We ran DFT (r2SCAN) on a neutral O vacancy in β′-molybdenum trioxide (μ_O at the O-rich limit) and found that its ΔEf is 2.63 eV.

When a neutral Bi vacancy in BaAu2Bi2 (P21/m) (μ_Bi at the Bi-rich limit) is calculated with r2SCAN+rVV10, the ΔEf is 0.89 eV.